Calculated properties

| crystal | system | functional | remark | result |
|---|---|---|---|---|
| gallium zinc oxide (amorphous, 1 Ga per 5 Zn) | O atom (neighbours Ga at 1.88 Å (which has 4 O), Zn at 1.93 Å (4 O), Zn at 2.09 Å (4 O), Zn at 2.10 Å (4 O); 1.54 Å from the defect) at an O vacancy (charge +2; the missing O was bonded to 1 Ga and 3 Zn; nearest metals Zn at 1.8 Å, Zn at 2.1 Å, Zn at 2.3 Å, Ga at 2.5 Å and Zn at 3.2 Å), spectral broadening 1 eV, measured ZnO peak used as the energy calibration standard | r2SCAN with a full core hole | such values missed their lab check; a learned potential made the glass | onset of the O K-edge absorption (where the cross-section reaches 0.25 Mb) 532.34 eV; centroid of the O K-edge absorption (over 528 to 548 eV) 538.69 eV; peak energy of the O K-edge absorption (the only peak) 534.4 eV |
| baddeleyite (ZrO2) | Al-F pair (Al_Zr–F_i), charge -1, spin 1/2, about C1 symmetry, nucleus: O with 3 Zr at 2.05 to 2.11 Å, 4.6 Å from the atom with the most spin | HSE06 | this charge is never the stable one | net p spin on the atom (in its PAW sphere) 0.014 electrons |
| bare Ag(111) | ordered monolayer of the carboxylic acid C13H10O2 (R-COOH → RCOO* + ½ H2, R = biphenyl-4-yl), 3.47 molecules per nm², 1 per cell | rev-vdW-DF2 | this kind of calculation missed its lab check; such tilts were far too large | tilt of the tails from the surface normal 43 degrees |
| V_O near an interface of HfO2/SiO2/Si(001) | 3.6 Å deep in a-HfO2, measured from interface 3, the 2nd SiO2/HfO2 interface, 3-fold Hf-coordinated site | HSE06 | one site in one model; not converged with the cell's size; a lower structure may be missing; this method missed its lab check | effective correlation energy U (charge +1) -0.09 eV |
| gas-phase dissociative electron attachment e⁻ + BMe2(dmae) → BMe2 + dmae⁻ | dmae: 2-dimethylaminoethoxo | r2SCAN-D4//ωB97X-D3(BJ) | not checked against measurements | thermochemical threshold energy at 0 K 3.84 eV |
| amorphous indium gallium zinc oxide with an atomic ratio of In:Ga:Zn = 1:4:1 | O atom (bonded to 3 Ga; 3.08 Å from the defect) at interstitial H (charge -1; as H on metal; nearest metals Zn at 1.6 Å, Ga at 1.8 Å, Ga at 2.4 Å, Ga at 2.8 Å and Ga at 2.9 Å) | r²SCAN | such values missed their lab check; a learned potential made the glass; usually not the lowest form at this charge; includes a lasting rearrangement of the glass | quadrupole coupling C_Q of ¹⁷O 6.41 MHz; field-gradient asymmetry η 0.15 |
| In_4 supported on CH3-passivated Si(111), every top-layer Si atom capped by a single CH3 | lowest-energy isomer identified, without surface reaction | rev-vdW-DF2 | the same calculation in r2SCAN+rVV10 missed its lab check | binding energy per atom against isolated adatoms (positive if bound) 1.10 eV; energy to detach one atom as an isolated adatom 1.82 eV; binding energy per atom against free atoms (positive if bound) 1.35 eV; energy to split into adsorbed clusters of 2 and 2 atoms 1.93 eV |
| ZB ZnS(110) at a coverage of 1 H2S per top-layer Zn (2/3 as H2S*, 1/3 as SH* + H*) | band of the torsion of SH2 bonded to Zn (one mode per cell) at the reacting site after the step S-H* + MoO2Cl2 → S-MoO2Cl* + HCl, A_cell = 1.2 nm² | PBEsol | the product may have lower forms; less sure, as it couples to atoms that were held | harmonic wavenumber 352 cm-1 |
| dissociation of adsorbed (CH3)2NNH2 into adsorbed N(CH3)2 and NH2 on Ir(111) with 1.9 cyclopentadienyl (Cp) per nm² already adsorbed | lateral cell area: 1.61 nm² | RPBE//rev-vdW-DF2 | the layer has a lower arrangement that the search missed | activation barrier from the adsorbed reactant 0.43 eV |
| pristine GaN(10-10) | surface Ga atom (bonded to 4 N, and to Al of the adsorbate; 1.1 Å below the adsorbate-free surface's top heavy atom) beside reacted AlMe2Cl (split into CH3AlCl (on Ga and N) and CH3 (on Ga)), coverage 1.01 × 10¹⁴ cm⁻² | r2SCAN+rVV10 | other products may be lower | shortest bond length Ga-N 1.88 Å; longest bond length Ga-N 1.99 Å; bond length Ga-Al (to the adsorbate) 2.54 Å |
| gaseous Si(NH2)(OMe) | name: amido(methoxo)silicon | binary-encounter-Bethe (BEB) theory on G0W0 levels//ωB97X-D3(BJ) | not checked against measurements | total electron-impact ionization cross section at 10 eV 0.193 Å²; total electron-impact ionization cross section at 12 eV 0.776 Å²; total electron-impact ionization cross section at 15 eV 1.99 Å²; total electron-impact ionization cross section at 20 eV 4.29 Å²; total electron-impact ionization cross section at 30 eV 7.64 Å²; total electron-impact ionization cross section at 50 eV 10.4 Å² |
| amorphous indium gallium zinc oxide with an atomic ratio of In:Ga:Zn = 1:3:6 | In atom (bonded to 5 O at 2.05 to 2.17 Å), defect-free, melt-quenched sample 8 | r²SCAN | such values missed their lab check, which had only other elements; a learned potential made the glass | quadrupole coupling C_Q of ¹¹⁵In -149 MHz; field-gradient asymmetry η 0.84 |